1. InAs, Fe_In, neutral defect with 5 unpaired electrons, concentration 1 × 10²⁰ cm⁻³: PBEsol (partly with r2SCAN force constants) + T-matrix and Boltzmann transport (remark: the same calculation in r2SCAN missed its lab check; leaves out scattering by the defect's spin or reorientation; the host's gap nearly or wholly closes in this functional) lattice thermal conductivity (LTC) at T = 200 K 22.9 W m⁻¹ K⁻¹, lattice thermal conductivity (LTC) at T = 400 K 11.3 W m⁻¹ K⁻¹, lattice thermal conductivity (LTC) at T = 600 K 7.18 W m⁻¹ K⁻¹
2. Ge, Be_Ge, charge state -2: HSE06 (remark: from a small supercell, whose images affect the defect strongly) Be self-force constant (same in all directions) 8.9 eV/Å²
3. H⁺ release from [Fe(C6H5N3)(H2O)5]³⁺ to form [Fe(C6H5N3)(OH)(H2O)4]²⁺ in aqueous solution, ligand, in any protonation state: benzotriazole: r2SCAN-D4/SMD//B3LYP-D4 with 12 explicit outer waters (remark: the same calculation in ωB97M-V/SMD missed its lab check; the method's mean absolute error on like measurements is 2.6 log units; a structure keeps a stray imaginary mode) pK_a at 25 °C 0.1
4. gaseous GaH2Me, name: dihydrido(methyl)gallium: PBE0-D3(BJ)//ωB97X-D3(BJ) (remark: not checked against measurements) adiabatic ionization potential 9.23 eV, adiabatic electron affinity EA_ad 0.14 eV, negative-ion vertical detachment energy 0.77 eV
5. Lu-doped layered hexagonal AlN (33.3% of cation sites, layers held flat), Al32Lu16N48 SQS supercell, one configuration, coherent with wurtzite (0001) at +2% biaxial strain: PBEsol (remark: the same calculation in HSE06 missed its lab check) calculated band gap E_g (counting any defect levels) 1.31 eV
6. CCHCC* on Mo(110): rev-vdW-DF2 q_Bader(ads) -2.01 e, adsorption-induced work function change at a coverage of one adsorbate per 1.12 nm² -0.03 eV, largest harmonic frequency of the adsorbed species 3008 cm^-1
7. a-SiCN:H with 39 at.% H (modeled as Si36N22C28H54), reaction Si-N + HCl → Si-Cl + H-N of one molecule with one Si-N bond, at one 1.77 Å bond picked as typical, with the attacked Si bonded to 1 N and 3 C, and the leaving N to 3 Si at angles of 113° and 119° to the bond, in the product: r2SCAN+rVV10 (remark: the glass is a bond-switching model) separation between the Si under attack and the departing N 3.30 Å, Si(attacked)–Cl(molecule) distance 2.14 Å, distance between the Cl of the molecule and the transferred H 2.15 Å, distance between the leaving N and the transferred H 1.02 Å
8. Mo(OH)⁻ + F dissociation channel of electron attachment to an isolated MoF(OH) molecule: CCSD(T)//ωB97X-D3(BJ) (remark: not checked against measurements) thermochemical onset at 0 K 4.61 eV
9. N on O's site in amorphous InGaZnO4 of low density (5.24 g/cm³), at an O site originally bonded to Ga at 1.86 Å, Ga at 1.88 Å, Zn at 2.04 Å, Fermi level at the conduction band minimum, against ½N2 and ½O2: HISS (remark: a learned potential made the glass; not checked against measurements, and a related check on crystals missed; a single hole may be bound too weakly; one site in one model) E^f (q = 0) 4.42 eV
10. Cl adatom on the Ir(111) surface with an initial Si areal density of 16.5 nm⁻², surface cell area 1.03 nm²: RPBE//rev-vdW-DF2 (remark: the same calculation in rev-vdW-DF2 missed its lab check on clean surfaces; the layer has a lower arrangement that the search missed; the layer is metastable) adsorption energy ΔE_ads (exothermic negative) -3.51 eV, ΔE_ads relative to the clean surface (positive = weaker adsorption) -0.95 eV
11. aqueous cleavage of the Ge-Ge bond of Ge(GeH3)(OH)2-GeH3 (a cluster model of germanium) by acid hydrolysis with H3O⁺, adduct-free direct pathway, 1 M etchant, 3 added explicit waters: PBE0-D3(BJ)/SMD//B3LYP-D4 (remark: this method missed its lab check; the change with temperature is unreliable; probably too high, as the hydronium must stay beside the bond; ωB97M-V's barriers for Ge and SiGe are far above those from measured etch rates) decadic logarithm of the Eyring–Polanyi rate per bond in s⁻¹ at 80 °C with etchant at 1 mol dm⁻³ -14.2, decadic logarithm of the Eyring–Polanyi rate per bond in s⁻¹ at 160 °C with etchant at 1 mol dm⁻³ -11.2
12. amorphous In-Zn-O with In:Zn = 1:3, Zn atom (bonded to 4 O at 1.94 to 2.06 Å), quenched structure 2, no defects: LAK on r2SCAN geometries (remark: such values missed their lab check; a learned potential made the glass) ⁶⁷Zn quadrupolar coupling constant C_Q -17.3 MHz